First-principles data

[WC] Zr3TiN4 in I4/mmm (remark: doubtful: it includes the strain energy of another functional's geometry): E − E(P4/mmm ordering) = 3.027 meV per atom
[GGA-PBE] Pb2SSe in R-3m (remark: doubtful: it includes the strain energy of another functional's geometry): E − E(P4/mmm ordering) = -8.730 meV per atom
[PET-OMAD-S (machine-learned potential)] Mg4SSeTe2 in P4mm: E − E(P4/mmm ordering) = -32.59 meV per atom
[GGA-PBEsol] CsSnI2Br in Imma, ordered variant in C2/m: E − E(P4/mmm ordering) = 2.334 meV per atom
[GGA-PBE] Hf2TaNbC4 in P4mm (remark: doubtful): E − E(P4/mmm ordering) = 8.394 meV per atom
[GGA-PBE] Hf2RuNi in Immm (remark: doubtful): E − E(P4/mmm ordering) = 16.52 meV per atom
[HSEsol] SnPbS2 in Fd-3m (remark: doubtful: it includes the strain energy of another functional's geometry): E − E(P4/mmm ordering) = 6.308 meV per atom
[GGA-PBEsol] Sn3PbSeS3 in Pm-3m: E − E(P4/mmm ordering) = -7.104 meV per atom
[LAK] Li2BrCl in R-3m (remark: doubtful: it includes the strain energy of another functional's geometry): E − E(P4/mmm ordering) = -4.765 meV per atom
[PET-OMAD-S (machine-learned potential)] Nb2CN in R-3m: E − E(P4/mmm ordering) = -56.58 meV per atom
[GGA-PBE] Mg3ZnO4 in I4/mmm: E − E(P4/mmm ordering) = -2.873 meV per atom
[MACE-MPA-0 (machine-learned potential)] TaNbC2 in R-3m: E − E(P4/mmm ordering) = -1.888 meV per atom
[LAK] GaSc3N4 in I4/mmm (remark: doubtful: it includes the strain energy of another functional's geometry): E − E(P4/mmm ordering) = 14.45 meV per atom
[HSE06 hybrid DFT] Sc2GaAlN4 in Imm2 (remark: doubtful: it includes the strain energy of another functional's geometry): E − E(P4/mmm ordering) = -29.03 meV per atom
[SCAN] YScN2 in Fd-3m (remark: doubtful: it includes the strain energy of another functional's geometry): E − E(P4/mmm ordering) = -36.73 meV per atom
[HSE06 hybrid DFT] Rb4HCl3 in I4/mmm (remark: doubtful: it includes the strain energy of another functional's geometry): E − E(P4/mmm ordering) = 0.113 meV per atom